La2FeMo3C4 (space group C222)
functional: MACE-MPA-0 (machine-learned potential)
cell volume per atom: 14.9 Å³ per atom

BaBiO6P (space group P312, No. 149), lattice fixed to that of BaVBiO6
functional: PBEsol
calculated lowest direct bandgap: 0.914 eV

magnesium cadmium oxide Mg2CdO3 (space group C2/c, No. 15)
functional: r²SCAN
lowest zone-centre optic mode frequency (negative when imaginary): 135.4 cm⁻¹
average lattice thermal conductivity at room temperature: 5.388 W/m·K
κ_l,avg (300 K, no isotope scattering): 5.440 W/m·K

Ba-Ni-Zn compound Ba2NiZn (space group R3m, No. 160)
functional: vdW-DF3-opt2
cell volume per atom: 33.7 Å³ per atom

CsCd4As3 (space group P4/mmm)
functional: GW (G₀W₀@r²SCAN)
calculated lowest direct bandgap: 0.678 eV

ordered Mg0.25Cd0.75Se0.25Te0.75 (space group Pm, No. 6)
functional: PBEsol
remark: doubtful
ε_∞ (isotropic average): 7.843
zero-frequency electronic refractive index (directional average): 2.800

HfO8P2Sr (space group C2/m, No. 12)
functional: SOGGA
CBM effective mass: 1.53 m0

Sr-Zn-Sn compound SrZnSn3 (space group I4mm, No. 107)
functional: SOGGA11
D(E) averaged from about 0.2 eV below to about 0.2 eV above E_F: 0.378 states/eV per atom

Ni-In-Sn compound Ni2InSn (space group Cmcm, No. 63)
functional: PBEsol
Debye temperature from elastic constants: 247.3 K

ordered Hf0.25Ti0.75Sn2 (space group P422, No. 89)
functional: PET-OMat-S (machine-learned potential)
cell volume per atom: 23.4 Å³ per atom

Ta-Rh-Al compound TaRh2Al3 (space group P4/mmm, No. 123)
functional: r²SCAN
cell volume per atom: 14.3 Å³ per atom

ordered Al0.25Ga0.75N (space group Pm-3m, No. 221)
functional: PET-OMAD-S (machine-learned potential)
enthalpy of mixing ΔH_mix from the Fm-3m end members AlN and GaN: 21.15 meV/atom